r2SCAN gives a neutral Cd vacancy in stannite Cu2CdGeSe4 in I-42m (32-atom cell) a mean outward shift of the defect site's first shell of neighbours of -0.213 Å and a largest shift of a host atom of 0.223 Å. PBE predicts that the (0 0 1) surface plane of monoclinic CuZnS4 in #14 (thickness t = 11.9 Å) has a density of states within about 0.2 eV of the Fermi level of 0.385 states/eV per atom. vdW-DF-C09 predicts that a neutral missing S atom (6-fold site) in rhombohedral Sb2S3 in #166 (cell size N_atoms = 35) has a computed gap between filled and empty levels of 0.205 eV. r2SCAN+D4 predicts that the (11-20) surface plane of wurtzite GaSb in #186 (thickness t = 10.8 Å) has an electron affinity of 3.79 eV. As measured, GaSb (F-43m) has an electron affinity of 4.08 eV. PBE gives trigonal SnGeSb2 in #164 a computed band gap of 0.00 eV. HSE06 gives the (11-20) surface plane of rhombohedral CdInAlO4 in #160 (thickness t = 6.7 Å) an electron affinity of 4.40 eV. optB88-vdW predicts that monoclinic Mg2GeSiN4 in #7 has a volume of 11.6 Å³ per atom. LDA predicts that the (110) surface of Mo6C5 in C2/m (4.4 Å film) has a density of states within about 0.2 eV of the Fermi level of 0.811 states/eV per atom. PET-OMAD-S (machine-learned potential) gives Mg3ZnSi4N8 in P1 a transverse speed of sound in a polycrystal of 5.393 km/s and an elastic Debye temperature of 812.8 K. PBE gives trigonal ZnS in #156 a lattice constant a of 3.846 Å and a lattice constant c of 25.14 Å. PBEsol gives the (1 0 0) surface plane of monoclinic SnGeSi in #12 (12.4-Å-thick slab passivated with hydrogen) a distance between the film's outermost nuclei other than H of 10.24 Å and a shortest distance between two atoms other than H of 2.355 Å. PBEsol predicts that the (0 1 0) surface plane of monoclinic TaVO5 in #11 (thickness t = 5.6 Å) has a surface energy of 0.57 J/m². PBEsol gives the (1 1 0) surface plane of Heusler Ni2MnIn (thickness t = 4.2 Å) a surface energy of 1.56 J/m². PBEsol predicts that cubic LiH in #225 has a computed smallest direct gap of 2.728 eV. EAM (force field) gives the (1 1 0) surface plane of tetragonal NiFe in #99 (thickness t = 5.3 Å) a surface energy of 1.69 J/m². PBEsol predicts that the (0 0 1) surface plane of orthorhombic PtPb4 in #68 (thickness t = 13.4 Å) has a surface energy of 0.64 J/m². r2SCAN gives rhombohedral Ta3Nb2C5 in #166 a density of states within about 0.4 eV of the Fermi level of 0.320 states/eV per atom. LDA gives Sc5InN6 in C2/m a computed band gap of 0.45 eV. LDA predicts that the (0 0 1) surface plane of orthorhombic Ta2NbC3 in #71 (thickness t = 14.2 Å) has a computed band gap of 0.00 eV. r2SCAN+rVV10 gives a 2D sheet of orthorhombic WMoO6 in #26 (N = 3 layers) (remark: doubtful) an ionization energy of 9.17 eV. PBEsol gives a (110) surface slab of InP (~10 Å thick, outermost P replaced by N) an ionization energy of 4.79 eV. r2SCAN+rVV10 predicts that a 2D sheet of monoclinic WMoSe4 in #6 (1L) has an electron affinity of 3.77 eV. PET-OMAD-S+D3(BJ) (machine-learned potential) predicts that CsK3Se2S4 in Cm has a transverse speed of sound in a polycrystal of 1.995 km/s and an elastic Debye temperature of 222.1 K. WC predicts that a neutral missing As atom (next to 1 Al and 3 Ga) in tetragonal Ga4AlAs5 in #82 (30-atom simulation cell, with respect to the elemental phases) (remark: doubtful: it includes the strain energy of another functional's geometry) has a formation energy of 3.58 eV. RPBE gives Sb on the Si site (next to 4 Si) in cubic Si5Ge3 in #215 (1/40 substitution) a computed widest gap near the Fermi level of 0.635 eV and a computed gap between filled and empty levels of 0.000 eV. MACE-MPA-0 (machine-learned potential) gives InGaSb2 in Cm a formation energy of 0.00 eV per atom. r2SCAN+D3(BJ) gives Hf on the Zr site (4-fold site) in tetragonal Zr3TiO8 in #121 (1/12 substitution) a computed widest gap near the Fermi level of 3.884 eV and a computed gap between filled and empty levels of 3.884 eV. revPBE gives the (1 0 0) surface plane of monoclinic IrCoGeSi in #4 (thickness t = 4.7 Å) a work function of 4.57 eV. HSE06@PBE predicts that the (0 1 0) surface plane of orthorhombic AlNbO4 in #65 (thickness t = 12.9 Å) has a computed smallest direct gap of 3.571 eV. PBE+D4 predicts that the (11-20) surface plane of trigonal CdZnTe2 in #156 (thickness t = 9.0 Å) has an ionization energy of 5.36 eV. PBE predicts that rhombohedral ScInAl2N4 in #166 has a static dielectric constant of 31.8. SevenNet-l3i5+D3(BJ) (machine-learned potential) predicts that cubic Rb2KAsCl6 in #225 has a formation energy of -1.60 eV per atom.